Simulation summary

| compound | case | functional | remark | P–O bond-stretching force constant (closest O atom among the neighbours of P and of its original site) [eV/Å²] | P–O stretching force constant for the 2nd to 3rd nearest O atoms among the neighbors of P and of its initial site [eV/Å²] | P–In bond-stretching force constant (closest In atom among the neighbours of P and of its original site) [eV/Å²] | P–In stretching force constant for the 2nd nearest In atom among the neighbors of P and of its initial site [eV/Å²] | P–In bond-stretching force constant (3rd closest In atom among the neighbours of P and of its original site) [eV/Å²] | radial force constant for the 4th shortest P–In contact (counting In atoms neighbouring P or its unrelaxed site) [eV/Å²] |
|---|---|---|---|---|---|---|---|---|---|
| bixbyite In2O3 | phosphorus replacing oxygen (P_O), charge +5, P relaxed off the site, like an interstitial beside a vacancy | r²SCAN | rough, as an atom is too loosely held to be harmonic | 28.4 | 24.8 | 7.1 | 3.6 | 3.6 | 0.8 |